Calculated properties

According to r2SCAN+rVV10, HfCl4 adsorbed on a full inhibitor layer of 1,2,4-triazole (bound by triazole + NH2* → C2H2N3* + NH3; 3.4 per nm²), less one molecule per cell, on a-Si3N4 with an areal density of 4.3 per nm² for NH2 and 4.3 per nm² for NH (A = 1.16 nm² per cell) (remark: one patch of a glass that a learned potential made; the slab has a lower form) has a nearest-neighbour distance from the molecule's Hf to inhibitor N of 2.36 Å, a z(Hf, precursor) − z(top heavy atom, undisturbed layer) of 0.4 Å and a Bader net charge of the adsorbate of -0.11 e.

At the r2SCAN+rVV10 level, Sn(NMe2)4 adsorbed on bare NiSi(010), in the setting Pnma, whose b is the shortest axis (coverage 0.44 per nm², intact) (remark: not checked against measurements; the thin slab distorts; the surface is metastable, as it has a lower form; at best metastable, as a reacted form is lower in r2SCAN+rVV10) shows an E_ad (negative values indicate attraction to the surface) of -2.73 eV.